Computed values

We ran r²SCAN on ordered In0.25Ga0.75Sb0.5As0.5 (space group P3m1) (uniaxial strain ε = +3.6% along [1-100]) and found that its mean ε_trans is -0.841 %.
We ran GGA-PBEsol on Y2Co6Al3B (space group P-6m2) (-1% uniaxial strain along [0001]) and found that its mean ε_trans is 0.428 %.
We ran r²SCAN on Pt2Si (space group I4/mmm) (+2% uniaxial strain along [110]) and found that its mean ε_trans is -0.587 %.
We ran r2SCAN+rVV10 on Br3IrTe6 (space group R-3c) (uniaxial strain ε = -0.75% along [0001]) and found that its mean ε_trans is 0.215 %.
When the Ca-La-Zn compound CaLa2Zn6 (space group P6/mmm) (uniaxial strain ε = +0.75% along [0001]) is calculated with r²SCAN, the mean ε_trans is -0.179 %.
We ran GGA-PBEsol on FePd5Sb (iron palladium antimonide) (space group P4/mmm) (uniaxial strain ε = -1.5% along [110]) and found that its mean ε_trans is 0.484 %.
We ran HSE on Hg4Mg3Se2Te5 (space group R3m) (uniaxial strain ε = -0.8% along [0001]) and found that its mean ε_trans is 0.214 %.
When Mg2SnSiN4 (space group I-4) (+1% uniaxial strain along [001]) is calculated with GGA-PBEsol, the mean ε_trans is -0.394 %.
We ran r²SCAN on Ba5Hf4O13 (barium hafnium oxide) (space group I4/mmm) (uniaxial strain ε = -2% along [001]) and found that its mean ε_trans is 0.433 %.
We ran r2SCAN+D3(BJ) on ordered InAl0.5Ga0.5Se3 (space group R3m) (uniaxial strain ε = -0.75% along [11-20]) and found that its mean ε_trans is 0.195 %.
When PbSeSnTe (space group P4mm) (uniaxial strain ε = +1.5% along [001]) is calculated with GGA-PBEsol, the mean ε_trans is -0.085 %.
We ran r²SCAN on the Sr-Cd-Bi compound SrCd5Bi4 (space group P-3m1) (uniaxial strain ε = +1% along [11-20]) and found that its mean ε_trans is -0.360 %.
We ran r²SCAN on TiCo6Ge6 (titanium cobalt germanide) (space group P6/mmm) (uniaxial strain ε = -0.75% along [0001]) and found that its mean ε_trans is 0.235 %.
We ran r²SCAN on HgIn4Sb4Se (space group R3m) (uniaxial strain ε = -0.8% along [11-20]) and found that its mean ε_trans is 0.228 %.
When C6Nb2Si3W (space group P3m1) (uniaxial strain ε = -2% along [1-100]) is calculated with r²SCAN, the mean ε_trans is 0.489 %.
We ran r²SCAN on CdSc2SnO6 (space group R3) (+0.5% uniaxial strain along [0001]) and found that its mean ε_trans is -0.128 %.
We ran r²SCAN on the Ir-Cu compound IrCu6 (space group R-3m) (uniaxial strain ε = -0.5% along [0001]) and found that its mean ε_trans is 0.119 %.
When scheelite CaO4W (uniaxial strain ε = -1.5% along [001]) is calculated with r²SCAN, the mean ε_trans is 0.341 %.
We ran r²SCAN on the Sc-Ag-Zn compound Sc5Ag4Zn (space group P4/mmm) (uniaxial strain ε = -4.5% along [110]) and found that its mean ε_trans is 1.532 %.
We ran r²SCAN on 15R-CSi (uniaxial strain ε = +1.6% along [1-100]) and found that its mean ε_trans is -0.206 %.
We ran r²SCAN on C2HfSi (space group R3m) (uniaxial strain ε = +1.5% along [0001]) and found that its mean ε_trans is -0.345 %.
When CuAu-ordered CuInS2 (space group P-4m2) (uniaxial strain ε = -0.5% along [110]) is calculated with HSE, the mean ε_trans is 0.178 %.
When Ba2SrCu3As3 (barium strontium copper arsenide) (space group R32) (uniaxial strain ε = -0.5% along [11-20]) is calculated with r²SCAN, the mean ε_trans is 0.112 %.
We ran r²SCAN on TiRuPt2Si5 (titanium ruthenium platinum silicide) (space group P3m1) (uniaxial strain ε = +1.5% along [0001]) and found that its mean ε_trans is -0.533 %.
We ran r²SCAN on CaPt2Au4 (space group I4/mmm) (+1.2% uniaxial strain along [110]) and found that its mean ε_trans is -0.365 %.
When LiLa2FeO6 (space group R-3) (+0.75% uniaxial strain along [0001]) is calculated with HSE (remark: not the ground state), the mean ε_trans is -0.198 %.
When La2Pd4GaAl3 (space group P-4m2) (-2.4% uniaxial strain along [001]) is calculated with r²SCAN, the mean ε_trans is 1.070 %.
When HNbSSe (space group R3m) (uniaxial strain ε = -4.5% along [11-20]) is calculated with HSE06+D3, the mean ε_trans is 0.888 %.
When Mo3InO9 (molybdenum indium oxide) (space group P6mm) (uniaxial strain ε = +1.2% along [0001]) is calculated with r²SCAN, the mean ε_trans is -0.161 %.
We ran HSE on AgIn2F7 (silver indium fluoride) (space group R-3m) (uniaxial strain ε = -2.25% along [0001]) and found that its mean ε_trans is 0.535 %.
We ran HSE on ClCsGeO6 (space group P312) (uniaxial strain ε = -1.6% along [11-20]) and found that its mean ε_trans is 0.422 %.
When MoIr3 (space group P63/mmc) (+3% uniaxial strain along [1-100]) is calculated with r²SCAN, the mean ε_trans is -0.687 %.